Relaxed structures from a DFT study of interstitial O near the interface of amorphous HfO2 on amorphous In3GaZn2O8

They can include metastable forms and reference structures, such as a clean host or a free molecule. Learned potentials proposed many of the starting structures, and made any amorphous part.

A periodic cell (Ga10Hf40In30O161Zn20, net moment 2 μB), relaxed in r2SCAN:
261
Lattice="11 0 0 0 11 0 0 0 26.6804" pbc="T T T"
O 7.949 1.051 0.015
In 1.808 9.205 0.185
O 4.406 5.663 0.378
O 4.525 0.253 0.631
Ga 0.88 4.088 0.708
O 3.581 8.249 0.85
O 10.469 5.43 0.856
In 9.668 1.856 0.965
Zn 4.935 2.093 1.078
O 0.431 7.758 1.09
O 6.873 9.72 1.236
O 7.043 5.438 1.624
Zn 6.975 7.632 1.834
In 9.879 9.371 1.8
O 0.587 2.647 1.916
O 1.969 5.062 1.941
O 0.875 10.149 1.9
Zn 7.23 0.445 2.101
In 1.885 0.979 2.117
In 3.751 6.511 2.149
In 4.818 9.612 2.053
O 8.848 7.562 2.283
O 9.22 0.288 2.417
In 8.938 5.246 2.383
Ga 0.788 6.452 2.406
O 3.548 2.262 2.479
O 6.39 2.309 2.458
Zn 5.989 4.17 2.552
O 9.137 3.152 2.784
O 5.336 7.713 2.959
O 3.168 10.495 3.13
O 2.157 7.317 3.31
Zn 3.013 3.881 3.36
O 4.62 5.046 3.534
O 5.863 10.819 3.557
O 10.609 5.79 3.653
In 1.662 9.224 3.833
Zn 4.351 1.002 3.856
Zn 7.716 2.381 3.947
In 10.993 3.465 4
O 10.466 9.155 3.974
O 0.72 1.322 4.228
O 7.946 5.626 4.288
In 9.997 0.152 4.517
In 9.232 7.44 4.538
In 5.771 6.606 4.768
O 1.867 3.915 4.88
O 8.072 0.699 4.951
O 7.278 8.108 4.976
In 6.659 9.98 5.335
O 3.548 1.435 5.502
O 7.057 3.079 5.653
O 9.811 3.652 5.683
O 3.87 6.897 5.818
Ga 8.106 4.635 5.863
O 1.916 9.18 5.897
In 1.573 1.34 6.215
In 2.624 5.257 6.293
O 6.31 5.444 6.383
O 4.77 9.734 6.375
O 10.748 0.103 6.518
O 9.901 7.938 6.474
Ga 3.436 8.453 6.679
Ga 4.268 0.447 6.898
Zn 5.493 3.567 6.874
Zn 0.289 9.193 6.949
In 7.661 1.452 6.964
O 7.507 10.383 7.211
O 5.598 1.572 7.427
O 3.813 4.173 7.545
O 8.785 5.334 7.473
O 1.003 5.585 7.489
In 10.562 4.027 7.699
O 2.722 0.383 7.86
O 0.87 2.344 7.935
Ga 9.13 7.105 7.878
O 9.098 2.333 8.109
Zn 6.492 6.008 8.179
O 3.015 8.102 8.483
In 10.358 0.598 8.567
O 7.544 7.604 8.721
O 6.364 4.027 8.807
O 0.53 9.749 8.856
Zn 1.39 6.714 9.022
In 7.046 9.716 9.099
O 10.366 7.05 9.254
Zn 5.438 1.334 9.441
Zn 2.115 2.066 9.392
In 2.634 9.963 9.475
In 4.364 4.444 9.584
O 4.935 10.41 9.586
O 7.301 1.162 9.723
O 9.089 10.047 9.73
In 8.041 3.344 9.778
O 10.052 4.265 9.814
O 5.359 6.381 9.761
O 3.999 2.443 9.912
O 2.69 5.661 10.197
Ga 10.511 8.799 10.262
O 10.462 1.244 10.517
In 3.779 7.379 10.641
O 1.263 7.913 10.739
O 2.291 0.535 10.75
Ga 9.791 5.937 10.775
In 7.002 7.081 11.043
O 6.584 9.097 11.128
O 1.657 3.033 11.182
O 7.999 5.277 11.161
In 8.581 0.574 11.261
O 9.152 7.686 11.332
In 10.622 3.074 11.636
O 3.478 9.169 11.561
Ga 5.104 10.149 11.561
O 8.507 2.703 11.784
Zn 0.762 0.397 11.876
In 3.553 1.963 11.962
O 4.047 4.098 12.084
In 2.044 4.87 12.079
O 10.82 9.701 12.071
O 5.416 0.91 12.219
O 10.87 5.28 12.172
O 5.244 6.824 12.446
In 1.355 8.342 12.788
Zn 8.091 4.256 12.904
O 8.044 10.679 13.015
In 9.127 8.803 13.114
O 10.788 1.515 13.161
Ga 4.987 5.163 13.212
O 2.261 6.492 13.434
O 2.583 1.007 13.57
O 5.172 9.867 13.638
O 6.407 4.155 13.741
O 1.199 3.904 13.932
O 10.674 7.57 13.933
Zn 5.806 8.042 13.916
O 7.662 7.646 13.962
Hf 6.348 0.421 14.188
Zn 3.364 10.381 14.344
O 9.252 4.647 14.393
Hf 0.063 5.65 14.385
Zn 9.757 0.732 14.687
Hf 1.163 2.048 14.699
O 2.24 8.782 14.693
O 5.196 1.948 15.042
O 4.332 5.313 14.969
O 8.061 0.399 15.379
Hf 3.106 6.955 15.363
O 0.456 10.948 15.356
Zn 8.299 6.71 15.481
O 4.87 7.984 15.62
O 10.4 2.422 15.688
Hf 5.833 3.896 15.711
O 1.507 5.84 15.945
O 5.816 10.776 16.141
O 2.448 2.429 16.231
O 7.501 2.789 16.331
O 7.005 5.422 16.333
O 10.01 5.979 16.266
O 3.076 10.776 16.284
Hf 9.247 3.91 16.401
Hf 1.338 9.746 16.626
Hf 4.335 1.244 16.818
O 7.634 7.938 16.976
Hf 5.799 8.931 17.137
Hf 7.783 0.914 17.3
O 4.723 3.394 17.312
O 2.515 7.835 17.289
O 10.8 8.301 17.348
O 0.082 4.085 17.621
O 9.484 10.681 17.627
Hf 0.62 6.43 17.702
Hf 1.953 3.314 17.93
O 8.588 4.607 18.219
O 5.936 1.265 18.31
O 9.174 2.026 18.34
Hf 7.063 6.009 18.301
O 5.287 7.349 18.339
Hf 9.021 8.8 18.273
O 1.254 10.662 18.442
O 4.478 9.87 18.466
O 7.217 10.017 18.455
O 3.353 1.904 18.666
O 2.174 5.163 18.74
O 0.847 2.101 19.136
Hf 10.442 0.528 19.245
Hf 3.568 8.094 19.242
O 5.962 4.826 19.336
Hf 5.238 3.008 19.427
O 8.339 7.169 19.428
Hf 9.996 3.642 19.453
O 10.633 5.826 19.507
O 1.421 7.658 19.655
Hf 2.492 0.62 20.017
O 9.958 9.472 19.97
Hf 5.911 10.687 19.982
O 6.776 2.424 20.545
Hf 1.484 5.762 20.65
O 2.716 9.634 20.608
O 4.49 0.949 20.733
O 3.59 6.624 20.682
O 9.797 1.914 20.804
O 8.692 4.461 20.774
O 5.13 8.982 20.795
O 0.651 0.134 20.972
O 0.5 3.965 21.011
O 4.24 3.66 21.115
Hf 9.263 6.328 21.114
Hf 0.683 9.032 21.129
O 7.349 10.653 21.316
O 2.314 1.863 21.66
O 0.065 6.961 21.851
Hf 0.37 2.122 22.047
O 7.986 7.613 22.015
Hf 7.441 3.458 22.052
Hf 4.348 5.418 22.18
O 6.367 5.204 22.333
Hf 3.923 9.024 22.383
O 2.234 5.616 22.539
Hf 4.132 2.043 22.646
Hf 8.257 9.536 22.596
O 1.957 8.511 22.696
O 10.254 9.411 22.737
O 8.816 5.385 23.096
O 4.305 10.793 23.145
O 6.054 2.439 23.273
O 4.759 7.405 23.3
O 8.579 2.743 23.632
O 3.927 3.992 23.597
O 0.562 0.662 23.691
Hf 7.229 6.601 23.721
O 0.31 3.206 23.781
Hf 1.433 6.892 23.837
O 7.383 8.595 24.205
O 8.6 10.782 24.286
O 3.149 1.638 24.457
Hf 9.632 4.237 24.647
Hf 10.478 10.254 24.658
O 10.99 5.877 24.849
O 5.714 5.722 24.911
O 6.065 0.459 25.118
Hf 7.085 2.191 25.091
O 2.851 6.262 25.086
O 3.05 9.113 25.078
Hf 1.181 1.914 25.205
O 0.436 8.429 25.173
Hf 4.079 10.889 25.251
O 8.469 6.314 25.444
Hf 3.934 4.36 25.556
Hf 4.487 7.449 25.655
O 5.393 9.254 25.664
O 8.07 3.791 25.923
Hf 7.285 9.941 25.856
O 5.396 3.032 26.131
O 10.955 0.527 26.202
O 10.653 3.121 26.2
O 2.235 3.506 26.231
Hf 10.136 7.113 26.23
Zn 6.901 5.331 26.424
O 9.264 9.104 26.391
O 2.392 0.396 26.646
O 6.344 7.49 26.662

A periodic cell (Ga10Hf40In30O161Zn20, charge -2), relaxed in r2SCAN:
261
Lattice="11 0 0 0 11 0 0 0 26.6804" pbc="T T T"
In 1.827 9.093 0.137
O 7.977 1.232 0.159
O 4.247 0.21 0.727
Ga 0.944 4.044 0.731
O 4.583 5.195 0.7
O 3.686 8.21 0.767
O 10.512 5.435 0.921
Zn 5.134 1.914 0.969
In 9.76 1.88 1.034
O 0.419 7.769 1.081
O 6.811 9.827 1.236
O 7.156 5.462 1.56
In 2.215 0.89 1.699
Zn 6.993 7.565 1.71
O 0.719 2.501 1.849
In 9.912 9.412 1.771
O 0.959 10.181 1.819
O 1.977 5.064 1.949
Zn 7.272 0.537 2.016
In 3.771 6.51 2.13
In 4.853 9.64 2.098
Zn 5.757 4.263 2.173
O 8.845 7.632 2.314
O 9.242 0.284 2.45
O 3.646 2.284 2.423
O 6.434 2.43 2.4
In 8.964 5.256 2.445
Ga 0.784 6.448 2.393
O 9.235 3.174 2.85
O 5.384 7.711 2.917
O 2.17 7.374 3.233
O 3.194 10.503 3.177
Zn 3.062 3.862 3.324
O 4.636 5.08 3.575
O 5.87 10.908 3.584
O 10.63 5.85 3.695
In 1.666 9.275 3.806
Zn 4.321 1.06 3.852
Zn 7.65 2.445 3.91
O 10.505 9.21 3.972
In 0.032 3.486 4.056
O 7.973 5.685 4.326
O 0.635 1.443 4.38
In 9.99 0.202 4.519
In 9.227 7.51 4.521
In 5.803 6.593 4.726
O 1.911 3.994 4.841
O 8.069 0.758 4.956
O 7.27 8.139 5.035
In 6.66 10.026 5.32
O 3.527 1.475 5.518
O 7.078 3.125 5.662
O 9.832 3.747 5.737
O 3.893 6.937 5.82
Ga 8.124 4.681 5.886
O 1.919 9.201 5.898
In 1.551 1.335 6.257
In 2.647 5.301 6.264
O 6.313 5.475 6.395
O 4.777 9.771 6.403
O 9.905 7.948 6.482
O 10.711 0.083 6.566
Ga 3.445 8.486 6.673
Zn 5.498 3.607 6.844
Ga 4.271 0.489 6.886
In 7.672 1.491 6.94
Zn 0.292 9.203 6.95
O 7.502 10.423 7.218
O 5.603 1.609 7.432
O 3.817 4.199 7.532
O 8.754 5.359 7.54
O 1.033 5.594 7.502
In 10.567 4.057 7.725
O 2.735 0.415 7.88
Ga 9.119 7.136 7.885
O 0.853 2.354 7.976
O 9.085 2.35 8.136
Zn 6.505 6.03 8.182
O 3.022 8.123 8.492
In 10.338 0.602 8.585
O 7.54 7.639 8.745
O 6.358 4.039 8.827
O 0.542 9.754 8.884
Zn 1.392 6.731 9.021
In 7.042 9.755 9.101
O 10.361 7.064 9.262
Zn 5.433 1.364 9.431
Zn 2.107 2.082 9.413
In 2.645 9.99 9.473
In 4.36 4.46 9.561
O 4.927 10.439 9.605
O 7.287 1.164 9.76
In 8.038 3.356 9.786
O 10.057 4.276 9.839
O 5.359 6.397 9.763
O 9.09 10.057 9.751
O 3.993 2.465 9.93
O 2.694 5.664 10.204
Ga 10.517 8.805 10.272
O 10.454 1.254 10.537
In 3.772 7.394 10.626
O 2.292 0.549 10.768
Ga 9.791 5.95 10.785
O 1.254 7.885 10.763
In 7 7.101 11.038
O 6.579 9.116 11.133
O 1.646 3.041 11.205
O 7.995 5.295 11.173
In 8.578 0.584 11.285
O 9.152 7.697 11.343
O 3.469 9.178 11.559
Ga 5.097 10.162 11.568
In 10.613 3.083 11.663
O 8.498 2.718 11.799
Zn 0.76 0.403 11.885
In 3.547 1.976 11.979
O 4.029 4.103 12.118
In 2.035 4.883 12.085
O 10.824 9.703 12.081
O 5.406 0.921 12.243
O 10.863 5.292 12.188
O 5.236 6.833 12.45
In 1.351 8.341 12.799
Zn 8.08 4.276 12.915
O 8.043 10.678 13.036
In 9.125 8.805 13.126
O 10.774 1.509 13.171
Ga 4.977 5.178 13.224
O 2.237 6.488 13.457
O 2.572 1.008 13.582
O 5.16 9.864 13.633
O 6.397 4.17 13.754
O 1.18 3.901 13.945
O 10.668 7.579 13.95
Zn 5.803 8.044 13.926
O 7.657 7.637 13.961
Hf 6.327 0.424 14.204
O 9.251 4.644 14.399
Hf 0.062 5.658 14.407
Zn 3.355 10.381 14.355
Zn 9.746 0.715 14.704
Hf 1.147 2.046 14.714
O 2.239 8.782 14.694
O 5.181 1.957 15.049
O 4.317 5.321 14.978
O 8.036 0.42 15.389
Hf 3.095 6.964 15.383
O 0.445 10.93 15.357
Zn 8.291 6.716 15.497
O 4.864 7.984 15.626
O 10.383 2.405 15.689
Hf 5.813 3.905 15.725
O 1.503 5.841 15.966
O 5.78 10.764 16.127
O 2.43 2.428 16.238
O 7.481 2.808 16.334
O 6.968 5.445 16.337
O 10.002 5.982 16.27
O 3.061 10.77 16.291
Hf 9.246 3.908 16.41
Hf 1.324 9.742 16.651
Hf 4.305 1.248 16.82
O 7.62 7.967 16.956
Hf 5.78 8.933 17.154
Hf 7.766 0.933 17.312
O 4.684 3.41 17.318
O 2.513 7.848 17.292
O 10.796 8.305 17.356
O 0.082 4.079 17.601
O 9.467 10.696 17.612
Hf 0.628 6.429 17.743
Hf 1.952 3.328 17.95
O 8.581 4.619 18.205
O 5.9 1.264 18.278
O 9.17 2.047 18.312
Hf 7.041 6.006 18.307
Hf 9.01 8.814 18.263
O 5.285 7.347 18.356
O 1.235 10.687 18.439
O 4.474 9.859 18.486
O 7.201 10.035 18.461
O 3.331 1.891 18.667
O 2.144 5.164 18.775
Hf 10.428 0.541 19.241
O 0.836 2.128 19.152
O 5.966 4.803 19.343
Hf 3.553 8.088 19.295
Hf 5.213 2.992 19.433
O 8.324 7.182 19.395
Hf 10.002 3.656 19.457
O 10.617 5.807 19.487
O 1.424 7.659 19.645
O 9.933 9.499 19.95
Hf 5.88 10.69 19.995
Hf 2.469 0.631 20.057
O 6.771 2.337 20.486
O 2.691 9.645 20.617
O 4.469 0.957 20.721
O 8.651 4.442 20.746
Hf 1.458 5.795 20.742
O 3.572 6.568 20.665
O 9.769 1.922 20.769
O 5.083 8.984 20.838
O 0.615 0.143 20.975
O 4.23 3.634 21.112
O 0.468 3.991 21.051
Hf 9.232 6.32 21.086
Hf 0.643 9.026 21.151
O 7.291 10.614 21.348
O 2.278 1.86 21.699
O 10.997 7.033 21.732
Hf 7.479 3.325 22.014
O 7.907 7.555 21.973
Hf 0.316 2.096 22.082
Hf 4.364 5.409 22.212
O 6.4 5.07 22.384
Hf 3.901 9.015 22.456
O 2.241 5.725 22.642
O 1.941 8.477 22.644
Hf 8.199 9.463 22.604
Hf 4.134 2.062 22.664
O 10.167 9.461 22.75
O 8.935 5.401 23.055
O 4.13 10.858 23.117
O 6.129 2.261 23.239
O 4.697 7.278 23.237
O 8.782 2.652 23.455
O 3.996 3.981 23.608
O 0.446 0.661 23.699
Hf 7.308 6.46 23.738
O 0.437 3.222 23.774
Hf 1.695 7.017 24.108
O 7.518 8.42 24.218
O 8.372 10.796 24.343
O 3.218 1.715 24.503
Hf 9.763 4.226 24.558
Hf 10.316 10.287 24.737
O 0.128 5.923 24.89
Hf 7.266 1.962 25.036
O 5.757 5.715 24.975
O 2.931 8.704 24.963
O 5.253 9.269 24.968
Hf 1.15 1.858 25.227
O 0.349 8.481 25.166
Hf 4.006 10.909 25.235
O 3.017 6.108 25.333
O 5.972 0.451 25.445
O 8.535 6.2 25.449
O 8.108 3.713 25.632
Hf 4.021 4.221 25.622
Hf 4.637 7.463 25.592
Hf 7.083 9.676 25.872
O 5.57 2.977 26.073
O 2.119 0.139 26.158
O 10.685 0.627 26.171
O 10.707 3.197 26.187
Hf 10.131 7.086 26.228
O 2.308 3.367 26.301
Zn 6.973 5.106 26.39
O 9.198 9.078 26.397
O 6.387 7.756 26.577

A periodic cell (Ga10Hf40In30O161Zn20, charge -1, net moment 1 μB), relaxed in r2SCAN:
261
Lattice="11 0 0 0 11 0 0 0 26.6804" pbc="T T T"
O 7.907 0.973 -0.002
O 4.317 5.723 0.318
In 1.662 9.284 0.304
O 8.375 6.862 0.547
O 4.895 0.07 0.57
Ga 0.842 4.078 0.744
O 3.384 8.224 0.722
O 10.581 5.457 0.922
In 9.613 1.846 0.963
Zn 4.974 1.923 1.076
O 0.185 7.864 1.191
O 7.58 9.644 1.407
O 6.862 5.091 1.596
Zn 6.947 7.642 1.651
O 0.521 2.653 1.936
In 9.685 9.365 1.933
In 4.714 9.504 1.938
O 1.946 5.02 2.031
O 0.741 10.244 1.951
In 3.664 6.453 2.122
Zn 7.225 0.351 2.264
In 1.782 1.004 2.305
In 8.787 5.373 2.304
O 3.494 2.208 2.438
Ga 0.675 6.432 2.387
O 9.246 0.425 2.528
O 6.216 2.097 2.711
O 9.052 3.235 2.729
Zn 5.869 3.988 2.707
O 8.702 7.597 2.694
O 5.329 7.625 2.821
O 3.127 10.446 3.073
O 2.075 7.333 3.233
Zn 2.939 3.804 3.389
O 5.832 10.551 3.513
O 4.514 5.006 3.588
O 10.537 5.746 3.678
Zn 4.46 0.953 3.759
In 1.595 9.216 3.842
Zn 7.774 2.379 3.958
In 10.891 3.548 3.962
O 10.436 9.186 4.075
O 0.698 1.364 4.246
O 7.836 5.561 4.295
In 9.983 0.185 4.577
In 5.749 6.526 4.722
In 9.173 7.397 4.695
O 8.007 0.64 4.967
O 1.808 3.794 4.965
O 7.186 7.974 5.261
O 3.582 1.398 5.398
In 6.632 9.893 5.36
O 7.022 3.029 5.661
O 9.747 3.609 5.686
O 3.842 6.862 5.797
Ga 8.031 4.6 5.87
O 1.905 9.125 5.897
In 1.605 1.542 6.171
In 2.608 5.228 6.293
O 6.225 5.374 6.405
O 4.739 9.715 6.397
O 10.784 0.162 6.538
O 9.889 7.979 6.554
Ga 3.425 8.416 6.667
Ga 4.235 0.442 6.835
Zn 5.449 3.53 6.888
Zn 0.297 9.244 6.948
In 7.628 1.421 6.968
O 7.478 10.358 7.233
O 5.561 1.545 7.434
O 8.756 5.361 7.439
O 0.972 5.594 7.465
O 3.75 4.111 7.565
In 10.513 4.044 7.689
O 2.701 0.457 7.821
O 0.853 2.4 7.946
Ga 9.091 7.117 7.919
O 9.058 2.328 8.117
Zn 6.448 6.018 8.16
O 3.005 8.105 8.484
In 10.374 0.625 8.56
O 6.343 4.021 8.824
O 7.508 7.588 8.766
O 0.538 9.762 8.869
Zn 1.36 6.7 9.011
In 7.038 9.72 9.124
O 10.346 7.04 9.271
Zn 5.41 1.306 9.431
Zn 2.119 2.094 9.38
In 2.645 10.005 9.421
In 4.354 4.439 9.593
O 4.894 10.391 9.61
O 7.273 1.128 9.739
O 9.094 10.039 9.735
In 8.015 3.33 9.789
O 10.018 4.267 9.811
O 5.328 6.384 9.762
O 4 2.439 9.925
O 2.672 5.65 10.179
Ga 10.519 8.798 10.265
O 10.454 1.249 10.514
In 3.733 7.397 10.6
O 2.289 0.542 10.732
O 1.253 7.88 10.736
Ga 9.77 5.935 10.788
In 6.979 7.08 11.043
O 6.573 9.103 11.142
O 1.651 3.033 11.182
O 7.979 5.274 11.177
In 8.582 0.561 11.263
O 9.135 7.683 11.341
In 10.614 3.074 11.634
O 3.45 9.158 11.591
Ga 5.081 10.134 11.587
O 8.497 2.692 11.788
Zn 0.765 0.395 11.858
In 3.553 1.96 11.962
O 4.049 4.101 12.08
In 2.044 4.873 12.07
O 10.831 9.697 12.061
O 5.408 0.899 12.237
O 10.865 5.271 12.165
O 5.253 6.831 12.458
In 1.386 8.353 12.776
Zn 8.084 4.25 12.912
O 8.062 10.676 13.03
In 9.14 8.796 13.118
O 10.794 1.503 13.151
Ga 4.985 5.169 13.212
O 2.257 6.489 13.43
O 2.588 0.99 13.559
O 5.18 9.855 13.648
O 6.402 4.161 13.752
O 1.208 3.899 13.924
O 10.698 7.578 13.916
Zn 5.818 8.031 13.943
O 7.678 7.661 13.998
Hf 6.354 0.416 14.199
O 9.272 4.635 14.379
Hf 0.084 5.66 14.368
Zn 3.374 10.377 14.351
Zn 9.777 0.702 14.687
Hf 1.171 2.041 14.684
O 2.259 8.779 14.689
O 4.329 5.319 14.965
O 5.215 1.948 15.053
O 8.071 0.426 15.387
Hf 3.12 6.973 15.37
O 0.475 10.929 15.36
Zn 8.309 6.724 15.515
O 10.421 2.399 15.675
Hf 5.833 3.917 15.724
O 4.891 7.98 15.655
O 1.531 5.84 15.928
O 5.828 10.764 16.139
O 2.466 2.404 16.205
O 10.038 5.992 16.231
O 7.51 2.824 16.328
O 6.958 5.473 16.341
O 3.102 10.755 16.292
Hf 9.282 3.9 16.372
Hf 1.361 9.748 16.657
Hf 4.348 1.234 16.819
O 7.66 7.961 17.004
Hf 5.822 8.939 17.171
Hf 7.804 0.942 17.306
O 4.687 3.413 17.308
O 2.511 7.844 17.294
O 10.81 8.31 17.362
O 0.127 4.101 17.577
O 9.499 10.7 17.642
Hf 0.644 6.441 17.674
Hf 2.008 3.325 17.897
O 8.638 4.661 18.151
O 5.952 1.284 18.278
O 9.219 2.07 18.281
Hf 7.091 6.021 18.315
Hf 9.045 8.824 18.31
O 5.319 7.392 18.398
O 4.513 9.904 18.505
O 7.239 10.044 18.493
O 1.291 10.682 18.461
O 3.366 1.896 18.653
O 2.189 5.173 18.722
O 0.887 2.14 19.115
Hf 10.483 0.563 19.238
O 5.984 4.821 19.317
Hf 3.602 8.156 19.328
Hf 5.253 2.999 19.416
Hf 10.046 3.672 19.407
O 10.678 5.864 19.481
O 8.356 7.194 19.455
O 1.475 7.713 19.708
O 10.023 9.489 19.977
Hf 5.924 10.704 20.022
Hf 2.513 0.67 20.069
O 6.828 2.408 20.485
O 8.661 4.5 20.629
Hf 1.53 5.775 20.625
O 3.625 6.594 20.623
O 4.526 1.026 20.701
O 9.823 1.95 20.729
O 2.735 9.698 20.692
O 5.119 9.041 20.887
O 0.652 0.177 20.996
O 0.47 4.006 21.024
O 4.277 3.669 21.099
Hf 9.313 6.321 21.102
Hf 0.717 9.068 21.172
O 7.358 10.633 21.379
O 2.314 1.924 21.696
O 0.118 6.975 21.86
Hf 7.555 3.431 21.974
Hf 0.34 2.145 22.088
O 8.061 7.6 22.06
Hf 4.41 5.466 22.15
O 6.417 5.126 22.357
O 2.291 5.6 22.501
Hf 4.173 2.135 22.64
Hf 3.957 9.101 22.573
Hf 8.213 9.509 22.678
O 2.007 8.545 22.774
O 10.23 9.392 22.787
O 8.871 5.262 22.945
O 4.205 0.016 23.087
O 6.209 2.323 23.229
O 4.891 7.3 23.206
O 8.902 2.571 23.317
O 4.089 4.06 23.605
O 0.613 0.675 23.705
Hf 7.232 6.537 23.699
O 0.447 3.237 23.805
Hf 1.425 6.851 23.796
O 7.248 8.591 24.261
O 8.605 10.899 24.261
O 3.247 1.847 24.542
Hf 9.708 4.204 24.53
Hf 7.505 1.708 24.715
Hf 10.531 10.241 24.682
O 0.042 5.846 24.846
O 3.829 9.143 24.783
O 6.138 0.17 24.984
O 2.881 6.29 25.001
O 5.864 5.836 25.079
Hf 4.109 0.083 25.243
O 8.596 6.148 25.172
O 0.656 8.48 25.214
Hf 1.179 1.869 25.276
O 8.015 3.53 25.5
Hf 3.856 4.295 25.573
Hf 4.549 7.373 25.618
Hf 7.354 9.845 26.043
O 9.352 9.126 26.114
O 10.79 0.589 26.184
O 10.597 3.148 26.198
Hf 10.113 7.108 26.208
O 2.307 0.209 26.308
O 5.292 3.124 26.32
O 2.175 3.497 26.283
Zn 6.728 4.657 26.435
O 5.935 8.448 26.654
